DFT results

SnO2(110) (rutile) with a fluorinated surface of 4.7 terminal and 4.7 bridging F per square nanometre, etch step *SnF2 + *O + HF(g) + HF(g) → *SnF2-F + *O-H + HF(g) (HF splitting its H-F bond over SnF2 and O, with a second HF as the proton's relay), initial-state d(Sn–O) = 2.02, 2.02, 2.03, 2.03 Å, d(Sn–F) = 2.08, 2.08 Å, 1.29 nm² surface cell by r²SCAN+rVV10 (remark: sensitive to the slab's thickness) => Sn-F distance at the transition state (a bond that the reaction forms) 2.05 Å, F-H distance at the transition state (a bond that the reaction forms) 1.04 Å, O-H distance at the transition state (a bond that the reaction forms) 1.17 Å, F-H distance at the transition state (a bond that the reaction breaks, shorter of two) 1.25 Å, F-H distance at the transition state (a bond that the reaction breaks, longer of two) 1.31 Å, lower bound on the transition state's imaginary frequency 468 cm-1